{"formula": "ordered In0.25Al0.75P0.5Sb0.25As0.25", "sg": "Amm2, No. 38", "case": "at 1.5 GPa", "xc": "PET-MAD-S 1.6 (machine-learned potential)", "volume [Å³ per atom]": 23.9}